DFT results

GGA-PBEsol predicts that the band of the rock of CH3 bonded to Si (mixed with the antisymmetric Si-C stretch of CH3 bonded to Si; the 3rd highest in wavenumber of 3 such; 2 modes per cell) at the reacting site before the step O-SiMe3* + AlMe3 → O-AlMe2* + SiMe4 (earlier: SiMe3(NMe2) binds at O-H and loses NMe2 as HNMe2) on OH-terminated α-cristobalite SiO₂(101) with 4.9 single Si-OH groups per nm² (1.6 nm² surface cell) (remark: such values missed their lab check in r2SCAN+rVV10; less sure, as it couples to atoms that were held) has a harmonic vibrational frequency (intensity-weighted average) of 641 cm-1.